{"formula": "orthorhombic LaPdZn4", "sg": "#51", "xc": "r²SCAN", "reflectance (450 nm) [%]": 55, "reflectance (550 nm) [%]": 60, "reflectance (633 nm) [%]": 61, "reflectance (650 nm) [%]": 61}
{"formula": "rhombohedral Zr2CSe", "sg": "#166", "xc": "r²SCAN", "nearest neighbours (Zr–C) [Å]": 2.34, "nearest neighbours (Zr–Se) [Å]": 2.82}
{"formula": "monoclinic Na2BaFeV2O8", "sg": "#12", "xc": "r²SCAN+U", "mean Bader basin volume (Na) [Å³]": 9.1, "mean Bader basin volume (Ba) [Å³]": 23.3, "mean Bader basin volume (Fe) [Å³]": 9.1, "mean Bader basin volume (V) [Å³]": 7.3, "mean Bader basin volume (O) [Å³]": 15.8}
{"formula": "monoclinic Y2OBr3", "sg": "#12", "xc": "r²SCAN+rVV10", "calculated band gap [eV]": 1.11}